DFT results

At the harmonic transition-state theory on r²SCAN+rVV10//rev-vdW-DF2 level, the dissociation of adsorbed CH₃CH₂OH into adsorbed CH₃CHOH and H on F-precovered Mo(110) (10.7 F atoms per nm²) (supercell area of 1.12 nm²) (remark: the same calculation in rev-vdW-DF2 missed its lab check on clean surfaces' barriers; the layer has a lower arrangement that the search missed; the barrier may be too high, as the path starts above the reactants' lowest state; the layer rearranges into a higher form than its reference, and a lower one may exist; any barrier to entering the layer is left out) shows a log10 of the reaction probability per collision from the gas (300 °C, if the layer doesn't block it) of -2.6.